First-principles data

According to r²SCAN ΔSCF on HSE06 geometries, a Hf atom (bonded to 6 O at 1.90 to 2.79 Å; 2.4 Å from the defect's centre; 0.9 Å into the monoclinic HfO2 from the interface) at an O vacancy (charge +2; 2.5 Å into the monoclinic HfO2 from the interface) in a stack of m-HfO<sub>2</sub>(001)/a-SiO<sub>2</sub> heterostructure (remark: atoms' shifts narrowly missed their lab check; one small model of the interface; the frozen core made Hf's shifts 21% too large in test molecules) has a core-level Hf 4f binding-energy shift (relative to the mean line inside the monoclinic HfO2 without the defect) of 0.71 eV.
At the PBEsol ΔSCF on r²SCAN geometries level, a Hf atom (bonded to 6 O at 2.06 to 2.19 Å; 2.5 Å from the defect's centre; 3.0 Å into the monoclinic HfO2(010) from the electrode's outer plane) at C on O's site (1.0 Å outside the electrode's outer plane) in a stack of stack of HfO<sub>2</sub> (monoclinic, (010) orientation) between TiN(001) electrodes with its oxygen content raised by 7.5 atoms/nm² (remark: atoms' shifts narrowly missed their lab check; one small model of the interface; includes a wider rearrangement of the stack; atoms move off their sites; the shift's zero is unsure by a few tenths of an eV; the frozen core made Hf's shifts 21% too large in test molecules) shows a core-level Hf 4f binding-energy shift (relative to the mean line 3 to 5.5 Å from the metal in the monoclinic HfO2(010) without the defect) of -0.12 eV, an initial-state part of the Hf 4f shift (relative to the mean line 3 to 5.5 Å from the metal in the monoclinic HfO2(010) without the defect) of 0.23 eV and a final-state (screening) part of the Hf 4f shift (relative to the mean line 3 to 5.5 Å from the metal in the monoclinic HfO2(010) without the defect) of -0.35 eV.
At the HSE06 ΔSCF on r²SCAN geometries level, the S<sub>O</sub>-In<sub>Hf</sub> associate in m-hafnium oxide (charge -1, on the O site with 3 Hf at 2.04 to 2.14 Å, atom: Hf with 6 O at 2.04 to 2.27 Å and 1 S at 2.53 Å, 2.5 Å from the defect) (remark: such values missed their lab check, which had only other elements; the frozen core may make Hf's shifts 10 to 20% too large) shows a core-level Hf 4f binding-energy shift (relative to the perfect crystal) of -0.34 eV.
According to HSE06 ΔSCF, a Hf atom (bonded to 6 O at 1.98 to 2.36 Å; 3.7 Å into the amorphous HfO2 from the SiO2/HfO2 interface nearest the channel's lower face) in a stack of Si<sub>0.5</sub>Ge<sub>0.5</sub>(001) channel strained to Si with HfO<sub>2</sub>/SiO<sub>2</sub> as gate dielectric (remark: atoms' shifts narrowly missed their lab check; one small model of the interface; the alloy is an ordered stand-in; a final state kept from drawing electrons into an empty level; the frozen core made Hf's shifts 21% too large in test molecules) has a core-level Hf 4f binding-energy shift (relative to the mean line inside the amorphous HfO2) of -0.23 eV.
At the PBEsol ΔSCF on HSE06 geometries level, a Hf atom (bonded to 5 O at 2.00 to 2.13 Å and 1 F at 2.35 Å; bonded to the added F; 3.3 Å into the amorphous HfO2 from the interface) at an O vacancy with added F (charge +1; 2.3 Å into the amorphous HfO2 from the interface) in a stack of a-HfO<sub>2</sub> on a-In<sub>2</sub>O<sub>3</sub> (remark: atoms' shifts narrowly missed their lab check; one small model of the interface; the frozen core made Hf's shifts 21% too large in test molecules) shows a core-level Hf 4f binding-energy shift (relative to the same atom without the defect) of 0.30 eV, an initial-state part of the Hf 4f shift (relative to the same atom without the defect) of 0.31 eV and a final-state (screening) part of the Hf 4f shift (relative to the same atom without the defect) of -0.01 eV.